InGaZnO₄ (space group P2/m, No. 10), complex formed by W on the In site and interstitial O, cation-ordered model, 6-fold O-coordinated In site, mean neighbour distance 2.19 Å, spin moment 1 μB at charge +2 and 0 μB at charge +1, higher-energy local minimum at charge +2 by DD-r²SCAN (remark: one charge is never the lowest (negative U)) -> ΔQ (+2/+1) 5.75 amu^½ Å, max. atomic displacement, +2/+1 0.31 angstrom
cubic BAs (space group F4̄3m, No. 216), Cl on the As site, q = +2 by HSE06 (partly with r²SCAN force constants) + T-matrix (remark: not checked against measurements; from a small supercell, whose images affect the defect strongly; rough, as an atom is too loosely held to be harmonic) -> lowest resonant phonon-scattering frequency, sharp or broad, from the scattering phase shifts 2.2 THz
α-cristobalite SiO2(101) with 4.9 single silanols per nm², band of the torsion of OH bonded to Si (mixed with the Si-O stretch of OH bonded to Hf and Si; one mode per cell) at the reacting site after the step O-HfCl2(OH)* + H2O → O-HfCl(OH)2* + HCl (earlier: HfCl4 binds at O-H and loses Cl as HCl, then H2O replaces the grafted group's Cl with OH, releasing HCl), 1.6 nm² cell by r²SCAN+rVV10 (remark: the product may have lower forms) -> contrib. of named motion to band 36 %
adsorbed tantalum cluster of 6 atoms on single-layer MoSe₂, lowest-energy geometry found, no chemical reaction with the support by r²SCAN+rVV10 (remark: this method missed its lab check; rests on an intact structure that is metastable against reacting with the surface) -> −E_form per atom of the adsorbed cluster, relative to isolated adatoms (positive = stable) 3.03 eV, energy per metal atom referenced to the bulk phase of the metal 2.77 eV, average binding energy per atom of the supported cluster, free-atom reference (positive = bound) 5.53 eV, fragmentation energy, N → 4 + 2 atoms, both fragments adsorbed 6.19 eV, fragmentation energy, N → 3 + 3 atoms, both fragments adsorbed 5.73 eV
bare NiAl(110), ordered monolayer of the thiol C7H8S (R-SH → RS* + ½ H2, R = benzyl) by BEEF-vdW on rev-vdW-DF2 geometries (remark: this kind of calculation missed its lab check) -> preferred areal density based on per-molecule energy (3.46 versus 4.33) 3.46 molecules/nm²
dissociation of WO₂Cl₂* into WO₂Cl* and Cl* on the Si-terminated (112) surface of tetragonal WSi₂ precovered with 14.5 Si/nm², periodic surface cell of 1.24 square nanometres by harmonic transition-state theory on RPBE//rev-vdW-DF2 (remark: the search may have missed a lower arrangement of the layer; may be too fast, as any rise to the separated fragments isn't counted) -> log10 γ at 300 °C, γ = reaction probability per gas-surface collision -3.1
Ir Σ5 (001) twist GB (fcc) with Co, one segregated atom for every 0.74 nm² of boundary by RPBE (remark: the same calculation in r2SCAN missed its lab check) -> minimum segregation energy over all sites, relative to a substitutional site in bulk Ir (negative if bound) -0.18 eV
MgF2(110), reaction Mg(NH2)* + F* + NH3(g) → Mg(NH2)2* + HF(g) at a top Mg atom (originally bonded to 5 F), 1.58 nm² cell by RPBE//r²SCAN+rVV10 (remark: not checked against measurements; a state may be metastable) -> reaction energy of the ligand's uptake 2.00 eV